Task: estimate the r²SCAN + transition-state theory result for H interstitial defect in a low-density amorphous InGaZnO4 network (5.24 g cm⁻³) (168-atom sample no. 5) (remark: a learned potential made the glass; not checked against measurements).
Answer: ratio of the proton's diffusivity to the deuteron's (at 100 °C) 4.7, ratio of the proton's diffusivity to the deuteron's (at 200 °C) 3.1, ratio of the proton's diffusivity to the deuteron's (at 300 °C) 2.4 and ratio of the proton's diffusivity to the deuteron's (at 400 °C) 2.0

Task: estimate the rev-vdW-DF2 result for Mo(NH2)I* → Mo(HI)(NH)* on the Mo/N-terminated β-Mo2N(001) surface (remark: this method puts whole depositions too far uphill; the program warned about an electronic state).
Answer: reaction energy (each species adsorbed separately) 2.41 eV